First-principles data

PW91 gives the o-hafnium(IV) oxide(100) surface (Pca2₁) (t_film = 10.4 Å) an electron affinity of 3.02 eV. Measurements on HfO2 (phase not stated) find an electron affinity of 2.7 eV.

GGA-PBEsol predicts that the tetragonal WMo₂(110) surface (I4/mmm) (t_film = 6.7 Å) has an average DOS within approximately ±0.2 eV of the Fermi level of 1.010 states/eV per atom.

r2SCAN+rVV10 predicts that a two-dimensional structure of 1T-stannic selenide (number of layers: 2) has an ionization energy of 6.28 eV.

HSE06@PBE gives a sheet of NaAgBi2Cl8 a computed electronic band gap of 3.12 eV.

PET-MAD-S 1.6+D3(BJ) (machine-learned potential) predicts that monoclinic In₂Ga₂PSb₃ (C2) has a polycrystalline transverse sound velocity of 2.252 km/s and a Debye characteristic temperature from elastic data of 243.5 K.

GGA-PBEsol gives the orthorhombic strontium dibromide(100) surface (Pnma) (t_film = 17.3 Å) a computed electronic band gap of 4.14 eV.

GGA-PBE gives a gallium-on-aluminum substitution in tetragonal NiCuAl₂ (P4/mmm) (with 25% gallium) a cell parameter a of 2.930 angstrom, a unit cell dimension c of 5.950 angstrom, an average distance from the dopant site to its 14 nearest neighbors of 2.728 angstrom and a per-atom volume change ΔV/V_0 of 0.676 %.

GGA-PBEsol gives tetragonal CuPt (P4/mmm) a ⟨v_F⟩ of 4.004 10⁵ m/s.